First-principles data

Compound  Symmetry  Functional  Result
C$_5$H$_4$NI  Fdd2, orthorhombic  HSE06  calculated least direct gap 4.61 eV; calculated band gap with spin-orbit coupling 4.49 eV; calculated least direct gap with spin-orbit coupling 4.49 eV
yttrium nickel aluminum germanide Y$_4$Ni$_2$AlGe$_4$  C2/m, monoclinic  r2SCAN  unscreened plasma energy of free electrons 2.62 eV; least unscreened plasma energy over polarisations 2.21 eV; lowest plasmon 15.62 eV; sunlight absorbed by an opaque piece 49 %; daylight through a 10 nm film 23 %; width of hyperbolic range 0.00 eV
intermetallic NbFe  Pm$\bar{3}$m, cubic  r2SCAN  interband ε2 (0.5 eV) 29; interband ε2 (0.75 eV) 32; interband ε2 (1 eV) 38; interband ε2 (1.25 eV) 42; interband ε2 (1.5 eV) 33; interband ε2 (2 eV) 19
GeO$_6$PtSr  P$\bar{3}$1c, trigonal  r2SCAN  net moment 0.00 μB/atom